* H-elimination step cyclo[C(CHC)CHCHCHCHCH]* → cyclo[C(CC)CHCHCHCHCH]* + H* on an Ru(10-15) slab: rev-vdW-DF2 (remark: not checked against measurements) reaction energy at infinite separation of the adsorbed species 0.07 eV
* the reaction Mo(Cp)* + O* → Mo(cyclo[CCHCHCHCH])* + OH* on Mo(111): RPBE//rev-vdW-DF2 (remark: this method puts whole depositions too far uphill) reaction energy at infinite separation of the adsorbed species 1.07 eV